Compound	Space group	System	Theory	Result
cubic BAs	F-43m	interstitial H, charge -1, C3v symmetry, atom: the defect's H, with 1 B as neighbours	r2SCAN	largest eigenvalue of the on-site force-constant matrix (all other atoms held fixed) 20.4 eV/Å²; on-site force constant along the intermediate principal axis (all other atoms fixed) 5.21 eV/Å²; minimum principal value of the onsite force-constant tensor Φii (all other atoms clamped) 5.20 eV/Å²; H − D isotopic difference in harmonic zero-point vibrational energy (ZPVE) 84 meV
reaction Al(N(CH3)2)3* → Al(N(CH3)2)2* + N(CH3)2* on Al-terminated D023-ZrAl3(110)	-	-	rev-vdW-DF2	breaking Al-N bond distance at the TS 2.85 Å; ν_imag of the transition state (magnitude, slab frozen) 99 1/cm; q_Bader(ads) at the TS -1.48 e; zero-point vibrational energy correction to the forward reaction barrier -0.01 eV